r2SCAN+rVV10 gives a two-dimensional TaOCl2 monolayer with the NbOI2-type lattice (relaxed from a polar start) (remark: it has no polar well) a cell length along the metal-oxygen chain axis of 3.832 Å, a repeat distance along the halogen-bridged axis of 6.618 Å and a metal-metal distance alternation across the halogen bridges, long minus short of 0.839 Å.
DFT (r2SCAN) gives a two-dimensional NbOBr2 monolayer with the NbOI2-type lattice (ε = +2% along the halide-bridged direction, metal-oxygen chain axis held fixed, relaxed from a polar initial structure) (remark: not checked against measurements) a cell length along the metal-oxygen chain axis of 3.885 Å, a repeat distance along the halogen-bridged axis of 7.174 Å, a separation of the two outermost atomic planes of 4.17 Å, a metal-metal distance alternation across the halogen bridges, long minus short of 1.058 Å, an in-plane 2D electric polarization of 142 pC/m and a mean effective charge of a metal cation over its polar off-centre shift of 9.6 e.